Simulation summary

CuTl2PbN6O12 [Fmmm] by DFT (LDA) → density of states within about 0.4 eV of the Fermi level 0.223 states/eV per atom, largest spin moment on one atom 0.000 μB
orthorhombic In2S3 [Fddd], V(S)^× (site 1 of 2), periodic cell with 40 atoms by DFT (r2SCAN) → mean outward shift of the defect site's first shell of neighbours 0.247 Å, largest shift of a host atom 0.354 Å
orthorhombic La3In5 [Cmcm], Ga(In) (site 2 of 3), with 5% gallium by DFT-PBEsol → density of states within about 0.4 eV of the Fermi level 0.759 states/eV per atom
CaV2O5 [P21/m] by N12 → largest spin moment on one atom 0.908 μB
orthorhombic YScAg4(100) surface [Cmmm], 10.2 Å thick layer by hybrid DFT (HSE06) → calculated band gap 0.00 eV
tetragonal Fr2SnI4(100) surface [I4/mmm], 9.2 Å thick layer by HISS+SOC → ionization potential 5.09 eV
rhombohedral ScFe2SnO6 [R3], Sc(i)^×, periodic cell with 40 atoms by DFT-PBEsol → density of states within about 0.4 eV of the Fermi level 0.565 states/eV per atom, net spin moment of the cell 0.025 μB, largest spin moment on one atom 3.320 μB
orthorhombic LaTiO3 [Pnma], Bi substituting for Ti, 1 in 8 by BEEF-vdW (remark: doubtful: it includes the strain energy of another functional's geometry) → substitution energy 6.53 eV